DFT results

## Ba2TaO4 (I4/mmm)
SevenNet-0 (machine-learned potential) results
Voigt–Reuss–Hill shear modulus: 38.37 GPa
E_VRH: 99.25 GPa
elastic modulus C11: 156.7 GPa
elastic modulus C12: 35.25 GPa
elastic modulus C13: 53.37 GPa
elastic modulus C33: 123.7 GPa

## Cs5HBr4 (I4/m)
PBEsol results
Voigt–Reuss–Hill shear modulus: 5.78 GPa
E_VRH: 14.78 GPa
elastic modulus C11: 23.91 GPa
elastic modulus C12: 6.08 GPa
elastic modulus C13: 2.99 GPa
elastic modulus C33: 28.41 GPa

## ordered In0.5Ga0.5Al2PBi2 (Cm)
PBEsol results
Voigt–Reuss–Hill shear modulus: 26.36 GPa
E_VRH: 67.45 GPa
ν_VRH: 0.279
polycrystalline longitudinal sound velocity: 3.852 km/s
transverse acoustic velocity v_T in polycrystalline form: 2.131 km/s
Debye temperature from elastic constants: 231.8 K

## ordered K2Te0.5Se0.5 (P4/mmm)
vdW-DF-cx results
Voigt–Reuss–Hill shear modulus: 7.46 GPa
E_VRH: 19.46 GPa
elastic modulus C11: 26.03 GPa
elastic modulus C12: 12.81 GPa
elastic modulus C13: 10.77 GPa

## Sc3LiIn3Si2 (P-62m)
PET-OMAD-S (machine-learned potential) results
Voigt–Reuss–Hill shear modulus: 41.76 GPa
E_VRH: 106.2 GPa
elastic modulus C11: 130.6 GPa
elastic modulus C12: 54.58 GPa
elastic modulus C13: 56.08 GPa
elastic modulus C33: 105.3 GPa

## LiBa2RuO6 (Fm-3m)
MACE-MPA-0 (machine-learned potential) results
Voigt–Reuss–Hill shear modulus: 39.31 GPa
E_VRH: 102.3 GPa
elastic modulus C11: 118.0 GPa
elastic modulus C12: 70.11 GPa
elastic modulus C44: 54.80 GPa
ν_VRH: 0.302

## Mo3P (Pm-3n)
PET-MAD-S 1.6 (machine-learned potential) results
Voigt–Reuss–Hill shear modulus: 89.04 GPa
E_VRH: 236.5 GPa
elastic modulus C11: 425.1 GPa
elastic modulus C12: 130.7 GPa
elastic modulus C44: 62.81 GPa
ν_VRH: 0.328

## Ga2AlAsSe2S (Cm)
PBE0-1/3 results
Voigt–Reuss–Hill shear modulus: 27.88 GPa
E_VRH: 68.61 GPa
max. Γ phonon freq. (computed cell): 508.0 1/cm
mixing energy relative to Ga2AlAsSe3 and Ga2AlAsS3 in the Cm structure: -8.305 meV per atom
ν_VRH: 0.231
polycrystalline longitudinal sound velocity: 4.323 km/s

## ordered Ba0.5Sr0.5GaAl (P4mm)
PBEsol results
Voigt–Reuss–Hill shear modulus: 26.41 GPa
E_VRH: 63.39 GPa
elastic modulus C11: 79.61 GPa
elastic modulus C12: 15.29 GPa
elastic modulus C13: 22.98 GPa
elastic modulus C33: 44.03 GPa

## MgCdO2 (I-42d)
MACE-MPA-0 (machine-learned potential) results
Voigt–Reuss–Hill shear modulus: 31.49 GPa
E_VRH: 85.20 GPa
elastic modulus C11: 123.1 GPa
elastic modulus C12: 87.40 GPa
elastic modulus C13: 85.32 GPa
elastic modulus C33: 109.4 GPa

## Hf2NiGa (P4/mmm)
MACE-MPA-0 (machine-learned potential) results
Voigt–Reuss–Hill shear modulus: 40.03 GPa
E_VRH: 108.5 GPa
elastic modulus C11: 168.5 GPa
elastic modulus C12: 81.30 GPa
elastic modulus C13: 114.9 GPa
elastic modulus C33: 174.9 GPa

## LaY2AlN (P4/mmm)
PET-OMAD-S (machine-learned potential) results
Voigt–Reuss–Hill shear modulus: 48.74 GPa
E_VRH: 120.9 GPa
max. Γ phonon freq. (computed cell): 352.6 1/cm
ν_VRH: 0.240
polycrystalline longitudinal sound velocity: 5.229 km/s
transverse acoustic velocity v_T in polycrystalline form: 3.059 km/s

## Al2BiSbO8 (Cmmm)
PET-OMAD-S (machine-learned potential) results
Voigt–Reuss–Hill shear modulus: 105.9 GPa
E_VRH: 268.6 GPa
ν_VRH: 0.268
polycrystalline longitudinal sound velocity: 7.118 km/s
transverse acoustic velocity v_T in polycrystalline form: 4.006 km/s
Debye temperature from elastic constants: 601.2 K

## GaGePb (R-3m)
MACE-MPA-0 (machine-learned potential) results
Voigt–Reuss–Hill shear modulus: 7.76 GPa
E_VRH: 21.71 GPa
elastic modulus C11: 37.30 GPa
elastic modulus C12: 29.64 GPa
elastic modulus C13: 35.11 GPa
elastic modulus C33: 70.10 GPa

## Ba2WO5 (C2/c)
HSE06 results
Voigt–Reuss–Hill shear modulus: 41.37 GPa
E_VRH: 106.5 GPa
max. Γ phonon freq. (computed cell): 863.6 1/cm
ν_VRH: 0.287
polycrystalline longitudinal sound velocity: 4.508 km/s
transverse acoustic velocity v_T in polycrystalline form: 2.463 km/s

## Ba2AlBiO6 (Fm-3m)
PBEsol results
Voigt–Reuss–Hill shear modulus: 91.13 GPa
E_VRH: 224.9 GPa
ν_VRH: 0.234
polycrystalline longitudinal sound velocity: 5.890 km/s
transverse acoustic velocity v_T in polycrystalline form: 3.470 km/s
Debye temperature from elastic constants: 483.1 K